{"compound": "ZrPtPdZn", "space_group": "No. 119", "method": "r²SCAN", "intrinsic resistivity at 300 K [μΩ cm]": 44.1}
{"compound": "AgCu3Ga2", "space_group": "No. 156", "system": "lattice parameters set to AgCu3Al2 values", "method": "r²SCAN", "intrinsic resistivity at 300 K [μΩ cm]": 7.8}
{"compound": "TiWMo2Si8", "space_group": "No. 47", "method": "GGA-PBEsol", "intrinsic resistivity at 300 K [μΩ cm]": 17.5}
{"compound": "TaZnAl", "space_group": "No. 129", "system": "lattice parameters set to TaAuAl values", "method": "GGA-PBEsol", "intrinsic resistivity at 300 K [μΩ cm]": 25.5}
{"compound": "Mg2RuCd", "space_group": "Imm2", "method": "r²SCAN", "intrinsic resistivity at 300 K [μΩ cm]": 19.2}
{"compound": "LaAuGa3", "space_group": "No. 107", "system": "lattice parameters set to LaNiGa3 values", "method": "GGA-PBEsol", "intrinsic resistivity at 300 K [μΩ cm]": 15.8}
{"compound": "TiNb2Si2", "space_group": "No. 127", "method": "GGA-PBEsol", "intrinsic resistivity at 300 K [μΩ cm]": 27.4}
{"compound": "HfScZn2", "space_group": "No. 225", "system": "lattice parameters set to HfTiZn2 values", "method": "r²SCAN", "intrinsic resistivity at 300 K [μΩ cm]": 33.6}
{"compound": "V4CN3", "space_group": "No. 25", "method": "GGA-PBEsol", "intrinsic resistivity at 300 K [μΩ cm]": 26.5}
{"compound": "ordered W0.75Mo0.25", "space_group": "No. 25", "method": "r²SCAN", "intrinsic resistivity at 300 K [μΩ cm]": 14.2}
{"compound": "ZrWNb2", "space_group": "No. 225", "system": "lattice parameters set to ZrWMo2 values", "method": "r²SCAN", "intrinsic resistivity at 300 K [μΩ cm]": 19.7}
{"compound": "MgHfRh4Zn2", "space_group": "P4/mmm", "method": "GGA-PBEsol", "intrinsic resistivity at 300 K [μΩ cm]": 9.1}
{"compound": "Y2Pt2Au", "space_group": "Immm", "method": "GGA-PBEsol", "intrinsic resistivity at 300 K [μΩ cm]": 25.3}
{"compound": "In2GaTe3", "space_group": "No. 164", "system": "(0001)-plane biaxial strain: -1%", "method": "GGA-PBEsol", "intrinsic resistivity at 300 K [μΩ cm]": 21.0}
{"compound": "Zr2ZnC", "space_group": "No. 166", "method": "r²SCAN", "intrinsic resistivity at 300 K [μΩ cm]": 24.8}
{"compound": "MgGa3", "space_group": "No. 139", "method": "r²SCAN", "intrinsic resistivity at 300 K [μΩ cm]": 12.7}
{"compound": "ZrTi4VN6", "space_group": "No. 146", "method": "r²SCAN", "intrinsic resistivity at 300 K [μΩ cm]": 47.7}
{"compound": "Hf3TiC2N2", "space_group": "P-6m2", "method": "GGA-PBEsol", "intrinsic resistivity at 300 K [μΩ cm]": 34.2}
{"compound": "TaRuIrRh", "space_group": "No. 47", "system": "lattice parameters set to TaRuIrCo values", "method": "r²SCAN", "intrinsic resistivity at 300 K [μΩ cm]": 7.8}
{"compound": "CoPtAl5", "space_group": "No. 8", "method": "r²SCAN", "intrinsic resistivity at 300 K [μΩ cm]": 15.2}
{"compound": "CuAl3", "space_group": "No. 164", "method": "GGA-PBEsol", "intrinsic resistivity at 300 K [μΩ cm]": 4.6}
{"compound": "palladium", "system": "-0.8% uniaxial deformation along [111]", "measured": "unstrained Pd (Fm-3m): resistivity 10.8 μΩ cm (bulk value)", "method": "r²SCAN", "intrinsic resistivity at 300 K [μΩ cm]": 9.4}
{"compound": "TiMoAu", "space_group": "P4/nmm", "system": "on the lattice of TiNbAu", "method": "GGA-PBEsol", "intrinsic resistivity at 300 K [μΩ cm]": 20.4}
{"compound": "BaMg2Si2", "space_group": "I4/mmm", "method": "GGA-PBEsol", "intrinsic resistivity at 300 K [μΩ cm]": 44.5}
{"compound": "TaTi2N3", "space_group": "No. 38", "method": "r²SCAN", "intrinsic resistivity at 300 K [μΩ cm]": 75.8}
{"compound": "BaRhAg2", "space_group": "No. 160", "method": "r²SCAN", "intrinsic resistivity at 300 K [μΩ cm]": 12.2}
{"compound": "CaNi2GaSi", "space_group": "No. 107", "method": "GGA-PBEsol", "intrinsic resistivity at 300 K [μΩ cm]": 15.1}
{"compound": "MgLaNiSi2", "space_group": "I-4m2", "method": "r²SCAN", "intrinsic resistivity at 300 K [μΩ cm]": 18.7}
{"compound": "RuPtGa2", "space_group": "Fm-3m", "method": "GGA-PBEsol", "intrinsic resistivity at 300 K [μΩ cm]": 13.0}
{"compound": "CaPdP", "space_group": "No. 194", "method": "GGA-PBEsol", "intrinsic resistivity at 300 K [μΩ cm]": 31.0}
{"compound": "Ba2ZrNbO6", "space_group": "No. 225", "method": "r²SCAN", "intrinsic resistivity at 300 K [μΩ cm]": 16.8}
{"compound": "Nb2PtSi2", "space_group": "No. 71", "system": "lattice parameters set to Nb2NiSi2 values", "method": "GGA-PBEsol", "intrinsic resistivity at 300 K [μΩ cm]": 17.4}